{"formula": "triclinic MgPuO2(OH)4·2H2O", "sg": "P-1, #2", "xc": "HSE", "largest atomic moment [μB]": 1.67, "magnetisation [T]": 0.15, "lead of parallel spins over the best other order [meV per magnetic atom]": 0.0}
{"formula": "TiNbMoAl", "sg": "F-43m", "xc": "GGA-PBE", "magnetic moment [μB per atom]": 0.00}
{"formula": "monoclinic K1 O5 Sc1 V3", "sg": "P2/m, #10", "xc": "r²SCAN+U", "calculated least direct gap [eV]": 1.45}
{"formula": "hexagonal Na2O2 (sodium peroxide)", "sg": "P63/mmc, #194", "xc": "r²SCAN", "density [g/cm³]": 2.65, "cohesive energy [eV/atom]": 3.14, "expt.": "Na2O2 (hexagonal, P-62m): density = 2.55 g/cm³"}
{"formula": "tetragonal Ru1 Si1 Y1", "sg": "P4/nmm, #129", "case": "no spin", "xc": "r²SCAN", "bulk modulus [GPa]": 111}
{"formula": "MgSeO4", "sg": "Cmcm", "xc": "HSE", "calculated least direct gap [eV]": 5.57, "density [g/cm³]": 3.77}
{"formula": "cubic As1 Br3 Ra3", "sg": "Pm-3m, #221", "xc": "r²SCAN+rVV10", "formation energy [eV per atom]": -2.01}
{"formula": "NaBi2FeS5", "sg": "P2/m", "xc": "r²SCAN", "density [g/cm³]": 4.90, "energy above competing phases [meV/atom]": 74, "cohesive energy [eV/atom]": 3.37, "states at Fermi level [per eV per atom]": 0.09}
{"formula": "HfAs2O7", "sg": "R-3", "xc": "HSE", "formation energy [eV per atom]": -1.98}
{"formula": "tetragonal Ga1 Sb1 Y4", "sg": "I4mm, #107", "xc": "r²SCAN", "volume [Å³ per atom]": 27.7}
{"formula": "monoclinic Ca4 Mn3 O12 Sn1", "sg": "P21/m, #11", "xc": "r²SCAN+U", "calculated band gap [eV]": 0.92}
{"formula": "orthorhombic Ba1 O6 Sr5", "sg": "Cmmm, #65", "xc": "r²SCAN", "density [g/cm³]": 5.19, "energy above competing phases [meV/atom]": 25, "cohesive energy [eV/atom]": 5.25}